beta-Ga2O3, Be-Zn pair (Be(Ga)–Zn(Ga)), charge -1, at a 4-fold site of Ga and a 6-fold site of Ga, C1 symmetry
functional: PBEsol at r2SCAN's lattice
mean Be–O distance (defect Be to 2 O neighbours): 1.653 Å